First-principles data

Crystal & Space group & Theory & Bulk modulus B0 [GPa] \\
\hline
hexagonal Pa2UTa3C6 & P63/mcm & r²SCAN & 248 \\